At the r2SCAN, with a whole hole level, orthorhombic CuVS3 in Pnma (element: S, hole: whole) shows a S K-edge energy at the first inflection point (full core hole) of 2469.1 eV, a S K-edge first-peak energy with a full core hole of 2471.2 eV, a cross-section σ at the first sulfur K-edge NEXAFS peak with a full 1s hole of 0.107 Mb and a photon energy of the most intense S 1s NEXAFS resonance with a full core hole of 2479.4 eV.